Computed values

- amorphous In-Ga-Zn oxide (In:Ga:Zn = 1:2:1), Ga atom (bonded to 4 O at 1.81 to 1.91 Å), defect-free, quenched sample 1: r2SCAN (remark: such values missed their lab check; a learned potential made the glass) ⁷¹Ga quadrupolar coupling constant C_Q 29.6 MHz, asymmetry ηQ of the quadrupole coupling tensor 0.70
- glassy InGaZnO4, Ga atom (bonded to 4 O; 3.60 Å from the defect) at interstitial H (charge +1; as a hydroxyl; nearest metals Zn at 2.4 Å, Ga at 2.5 Å, In at 2.8 Å, In at 2.9 Å and Zn at 2.9 Å): LAK on r2SCAN geometries (remark: such values missed their lab check; a learned potential made the glass; includes a lasting rearrangement of the glass) ⁷¹Ga quadrupolar coupling constant C_Q 27.2 MHz
- non-crystalline Ga-Zn oxide of metal composition Ga:Zn = 5:1, Ga atom (bonded to 4 O; 2.36 Å from the defect) at interstitial H (charge +1; as a hydroxyl; nearest metals Ga at 2.4 Å, Ga at 2.6 Å, Ga at 2.6 Å, Ga at 2.8 Å and Ga at 3.4 Å): r2SCAN (remark: such values missed their lab check; a learned potential made the glass; includes a lasting rearrangement of the glass) ⁷¹Ga quadrupolar coupling constant C_Q -18.2 MHz, asymmetry ηQ of the quadrupole coupling tensor 0.69
- amorphous In-Ga-Zn oxide (In:Ga:Zn = 4:1:1), Ga atom (bonded to 4 O; 2.48 Å from the defect) at interstitial H (charge -1; as a hydroxyl; nearest metals Ga at 2.5 Å, Zn at 2.7 Å, In at 2.7 Å, Zn at 3.1 Å and In at 3.2 Å): LAK on r2SCAN geometries (remark: such values missed their lab check; a learned potential made the glass; it may ionize in a larger cell; metals trap two of the electrons, and in HSE06 such forms are almost never as stable as charge +1) ⁷¹Ga quadrupolar coupling constant C_Q 21.7 MHz
- non-crystalline Ga-Zn oxide of metal composition Ga:Zn = 1:5, Ga atom (bonded to 4 O; 3.73 Å from the defect) at an O vacancy holding one H (charge -1; as H on metal; the missing O was bonded to 4 Zn; nearest metals Zn at 1.4 Å, Zn at 1.6 Å, Zn at 1.8 Å, Zn at 2.2 Å and Zn at 3.6 Å): HSE06 on r2SCAN geometries (remark: such values missed their lab check; a learned potential made the glass; metals trap two of the electrons, and in HSE06 such forms are almost never as stable as charge +1) ⁷¹Ga quadrupolar coupling constant C_Q 12.0 MHz
- amorphous mixed oxide of indium, gallium and zinc in the atomic proportions 2:3:1, Ga atom (bonded to 4 O; 3.13 Å from the defect) at an O vacancy holding one H (charge +1; as H on metal; the missing O was bonded to 1 In and 2 Ga; nearest metals Ga at 1.7 Å, In at 2.0 Å, Ga at 2.8 Å, Ga at 2.9 Å and Ga at 3.3 Å): r2SCAN (remark: such values missed their lab check; a learned potential made the glass) ⁷¹Ga quadrupolar coupling constant C_Q -22.4 MHz, asymmetry ηQ of the quadrupole coupling tensor 0.84
- non-crystalline In-Ga oxide of metal composition In:Ga = 1:1, Ga atom (bonded to 5 O at 1.85 to 2.01 Å), quenched structure 2, no defects: HSE06 on r2SCAN geometries (remark: such values missed their lab check; a learned potential made the glass) ⁷¹Ga quadrupolar coupling constant C_Q -16.7 MHz
- amorphous mixed oxide of indium, gallium and zinc in the atomic proportions 1:1:2, Ga atom (bonded to 4 O at 1.82 to 1.88 Å), quenched structure 2, no defects: HSE06 on r2SCAN geometries (remark: such values missed their lab check; a learned potential made the glass) ⁷¹Ga quadrupolar coupling constant C_Q 16.5 MHz